Simulation summary

gaseous SnF4(PMe3)⁺, doublet, cation of: tetrafluoro(trimethylphosphine)tin / ωB97X-D3(BJ) / energy of zero-point vibrations 3.321 eV